saddle point for O migration into the Ni/Si-terminated (010) surface of NiSi, axes b < a < c, the most weakly bound atom of an adsorbed layer of 5.2 O atoms/nm² (3 per cell), with the others left on the surface, between its most stable site up to 2.15 Å deep and that 2.15 to 4.3 Å deep | rev-vdW-DF2 (remark: a whole plane shifted sideways, so it may depend on the slab's size; rough, as the saddle is mainly a motion of other atoms; the saddle leads to a state with a displaced host atom) | lower transverse-mode frequency of oxygen in the rigid-lattice approximation: 406 cm⁻¹ | O vibrational frequency (higher of two transverse modes, frozen lattice): 596 cm⁻¹